Computed values

Crystal; Space group; System; Theory; Remark; Result
TiTaAl2; Pmmm; Nb substituting for Ta, 1 in 8; r2SCAN meta-GGA; -; density of states within about 0.4 eV of the Fermi level 0.579 states/eV per atom
Sc3InSi4O14; C2; -; DFT (PBE); doubtful: it includes the strain energy of another functional's geometry; formation energy -2.94 eV per atom
GaAlP2; P3m1; (11-20) surface, 9.7 Å film; revPBE+D3; -; electron affinity 3.82 eV
In3AlGa2N6; P31m; (10-10) surface, 5.1 Å film; r2SCAN meta-GGA; doubtful: it includes the strain energy of another functional's geometry; surface energy 1.54 J/m²
CoNiB₂; Amm2; neutral cobalt-site vacancy, supercell size: 24 atoms; DFT (PBE); doubtful; "net spin moment of the cell 0.366 μB; largest spin moment on one atom 0.200 μB"
sulvanite-type copper tantalum selenide; -; neutral tantalum-site vacancy, 32-atom simulation cell, with respect to the elemental phases; r2SCAN meta-GGA; -; formation energy 5.43 eV
TiNbSi₄(110) surface; F222; 4.1 Å thick layer; r2SCAN meta-GGA; doubtful; density of states within about 0.2 eV of the Fermi level 0.525 states/eV per atom
In₂Ga₃AlSb₂As₄; Cm; -; DFT (PBEsol); -; theoretical band gap 0.00 eV